DFT results

Calculations on a surface Ta atom (bonded to 5 N, and to O of the adsorbate; 0.4 Å below the adsorbate-free surface's top heavy atom) beside intact adsorbed OH on bare cubic TaN(100), distorted (coverage 0.65 per nm²) with r²SCAN ΔSCF on r²SCAN+rVV10 geometries (remark: its lab check passed, but had no case like this; the thin slab distorts; the surface is metastable, as it has a lower form; the slab is probably too thin, so it may be 0.4 eV off) yield a ΔE$_{B}$(Ta 4f7/2) relative to the substrate line of 0.29 eV, an initial-state contribution to the substrate-referenced tantalum 4f7/2 binding-energy shift of 0.04 eV and a final-state term of ΔE$_{B}$(Ta 4f7/2) relative to the substrate peak of 0.25 eV.